When an ordered monolayer of the carboxylic acid C12H24O2 (R-COOH → RCOO* + H*, R = undecyl, H* on a surface anion) on clean (101̄0) facet of AlN (grafting density 4.32 molecules/nm², 2 per simulation cell) is calculated with optB88-vdW on rev-vdW-DF2 geometries (remark: not checked against measurements), the monolayer formation energy per molecule from the uncoated substrate and the vapor (negative values favorable) is -5.27 eV. When an ordered monolayer of the amine C10H6F17N (R-NH2 → RNH2*, R = 1H,1H,2H,2H-perfluorodecyl) on bare (110)-oriented tantalum surface (grafting density 3.26 molecules/nm², 1 per simulation cell) is calculated with rev-vdW-DF2 (remark: not checked against measurements), the monolayer formation energy per molecule from the uncoated substrate and the vapor (negative values favorable) is -1.69 eV, the energy change per unit area on reaction of the gas with the uncoated surface (negative if energy is released) is -5.5 eV/nm² and the Φ_bare is 4.95 eV.